{"formula": "zinc-blende AlAs", "sg": "F-43m, cubic", "case": "nearest-neighbor Te_As–C_As pair, charge 0, Cs symmetry, local vibrational mode: the 12th highest of 13 found about its light atoms, mostly of atoms other than the defect's C, in a phonon gap", "xc": "r²SCAN", "remark": "further local modes may be missing", "share of the mode's kinetic energy (on an Al 2.00 Å from the defect's C)": 0.16, "share of the mode's kinetic energy (on an Al 2.03 Å from the defect's C, the highest in share of 3 such)": 0.14, "share of the mode's kinetic energy (on an Al 2.03 Å from the defect's C, the 2nd highest in share of 3 such)": 0.13, "share of the mode's kinetic energy (on the defect's C)": 0.10, "share of the mode's kinetic energy (on an Al 2.03 Å from the defect's C, the 3rd highest in share of 3 such)": 0.09}